Q: What does HSE give for Sr$_{2}$ZnPBi (space group Cmc2$_{1}$, no. 36) (at 8 gigapascals)?
A: The computed smallest direct gap is 0.342 eV.

In the lab, IrNb3 (Pm-3n) shows a band gap of 0 eV (A15, a metal, no gap).
Task: estimate the DFT-LDA result for A15 IrNb$_{3}$.
Answer: computed band gap 0.00 eV

Task: estimate the MACE-MPA-0 (machine-learned potential) result for AlZnPSe (space group R3m, no. 160) (remark: without LO-TO splitting).
Answer: top optical phonon 411 cm-1

Task: estimate the HSE result for Fe$_{2}$CrScC (space group P4/mmm, no. 123).
Answer: density of states within about 0.2 eV of the Fermi level 0.325 states/eV per atom, spin polarisation near the Fermi level -14.05 % and largest spin moment on one atom 2.517 μB

Task: estimate the HSE result for ZrSeTe (space group I212121) (+1% uniaxial strain along [010], other dimensions held).
Answer: onset of strong absorption (10 per μm) 2.345 eV, reflectance at 589 nm 25.93 %, refractive index at 589 nm 3.071, extinction coefficient at 589 nm 0.099, refractive index at 193 nm 1.439 and extinction coefficient at 193 nm 1.288

Q: What does r²SCAN give for Al$_{4}$GaAs$_{5}$ (space group I-4m2, no. 119)?
A: The energy of formation is -0.60 eV/atom.

Q: What does MACE-MPA-0 (machine-learned potential) give for RuAl2 (space group I4/mmm) (+1% uniaxial strain along [001], other dimensions held)?
A: The energy relative to the unstrained cell is 1.345 meV/atom and the uniaxial stress, positive in tension is 3.079 GPa.

Q: What does r²SCAN give for Zr$_{6}$SiGe$_{5}$ (space group C2, no. 5)?
A: The lattice constant a is 8.581 Å, the lattice constant b is 10.11 Å, the lattice constant c is 5.420 Å, the density is 7.002 g/cm³, the mean distance to the nearest neighbour is 2.658 Å and the β of the conventional cell is 108.8 °.

Q: What does PET-OMat-S (machine-learned potential) give for Al$_{2}$Ti$_{6}$PN (space group C2/m, no. 12)?
A: The volume is 15.5 Å³/atom.

Task: estimate the PET-OMat-S (machine-learned potential) result for NdAuAl (space group P-62m).
Answer: lowest optical phonon at the zone centre (negative if imaginary) 53.86 cm⁻¹

Q: What does HSE12s give for SiMnSe$_{4}$ (space group C2/m, no. 12) (under biaxial strain of -1% in the (100) plane)?
A: The largest spin moment on one atom is 3.978 μB.

Task: estimate the GGA-PBEsol result for V$_{2}$GeO$_{6}$ (space group C2/m, no. 12) (spin-polarized, FM).
Answer: energy of formation -2.15 eV/atom